Simulation summary

When ordered In0.5Al0.5N (P3m1) is calculated with HSE06@PBE, the calculated band-gap energy is 2.15 eV. In experiments on In0.5Al0.5N (alloy, wurtzite, P63mc), the optical gap is 2.56 eV (film, sputtered on sapphire, degenerate n-type 10^20-10^21 cm-3, Burstein-Moss shifted). We ran SevenNet-0 (machine-learned potential) on ordered Sc0.6Al0.4N (R-3m) ((11-20) biaxial strain, ε = -1%) and found that its V/N is 10.1 Å3/atom.